We ran DFT-PBEsol on ordered In0.5Ga0.5Te (I4/mcm) and found that its net magnetic moment is 0.00 μB/atom.

We ran HSE06+D3 on Cu2MgSnTe4 (I-42m) and found that its net magnetic moment is 0.00 μB/atom.

We ran r²SCAN+rVV10 on CaGe (Cmcm) and found that its net magnetic moment is 0.00 μB/atom.

When KGe2N3 (Cmc2_1) is calculated with r²SCAN+rVV10, the net magnetic moment is 0.00 μB/atom.

We ran DFT-r2SCAN on ordered CuGa0.5Al0.5O2 (P2/m) and found that its net magnetic moment is 0.00 μB/atom.

We ran DFT-r2SCAN on La16Pd31SnB32C16 (I-42m) and found that its net magnetic moment is 0.00 μB/atom.

When Sc2Co5GaB2 (P4/mbm) is calculated with DFT-r2SCAN, the net magnetic moment is 0.00 μB/atom.

When SrLa3Ru (Cmmm) is calculated with DFT-r2SCAN, the net magnetic moment is 0.00 μB/atom.

When Cd8Si8Sb15Te (C2) is calculated with HSEsol (remark: the magnetic order is undecided), the net magnetic moment is 0.03 μB/atom.

When YCuSi (P6_3/mmc) is calculated with DFT-PBEsol, the net magnetic moment is 0.00 μB/atom.

When Ba3As2P (P-62m) is calculated with r²SCAN+rVV10, the net magnetic moment is 0.00 μB/atom.

We ran DFT-r2SCAN on LaIn17Al6O36 (P1) and found that its net magnetic moment is 0.00 μB/atom.